Calculated properties

Calculations on orthorhombic Ru2Zn3Sn2(101) surface (space group Pnma) (terminated by Zn over Ru) with r2SCAN yield an electron work function of 4.56 eV.
Calculations on cubic Nb6RhPd(110) surface (space group Pm-3) (terminated by a half-occupied layer of Nb over 2 Nb and RhPd) with r2SCAN yield an electron work function of 3.93 eV.
Calculations on monoclinic Pd3Sn4(001) surface (space group C2/m) (terminated by PdSn over Sn) with r2SCAN yield an electron work function of 4.40 eV.
With r2SCAN, we obtain for the (110) surface of Pr5Tl3 (space group I4/mcm) (ending in Pr2Tl2 over 2 Pr) an electron work function of 3.40 eV.
Calculations on hexagonal Laves phase TaFe2(10-10) surface (terminated by a half-occupied layer of Fe over 2 Fe and Ta2Fe) with r2SCAN yield an electron work function of 4.24 eV.
Calculations on tetragonal LaCoAsN(100) surface (space group P4/nmm) (terminated by LaCoAsN over LaCoAsN) with r2SCAN yield an electron work function of 3.09 eV.
Calculations on orthorhombic MgNi2Sn2(001) surface (space group Pmmn) (terminated by MgSn over Ni) with r2SCAN yield an electron work function of 3.78 eV.
With r2SCAN, we obtain for L21 Ni2TaAl(110) surface (terminated by Ni2TaAl over Ni2TaAl) an electron work function of 4.48 eV.
With r2SCAN, we obtain for orthorhombic YNiGaGe2(131) surface (space group Cmmm) (terminated by NiGaGe2 over 2 Y) an electron work function of 4.04 eV.
With r2SCAN, we obtain for the (001) surface of La3Pt2Si2N3 (space group I4/mmm) (ending in LaN over N) an electron work function of 1.45 eV.
With r2SCAN, we obtain for the (001) surface of Ta3Mo3N4 (space group P4mm) (ending in N over Mo) an electron work function of 3.55 eV.
With r2SCAN, we obtain for L21 SmCu2In(111) surface (terminated by Sm over Cu) an electron work function of 2.40 eV.
With r2SCAN, we obtain for shandite-type Ni3Sn2S2(10-11) surface (space group R-3m) (terminated by a half-occupied layer of NiSn over S) an electron work function of 4.69 eV.
With r2SCAN, we obtain for rhombohedral Y8SiAs4S3(01-12) surface (space group R-3m) (terminated by Y4As2S2 over Y4SiAs2S) an electron work function of 2.88 eV.
With r2SCAN, we obtain for the (10-11) surface of In3VO6 (space group R-3) (ending in O over In) an electron work function of 4.23 eV.
With r2SCAN, we obtain for hexagonal Ba5Al5Si(10-10) surface (space group P-6m2) (terminated by Al over Ba2Si) an electron work function of 2.45 eV.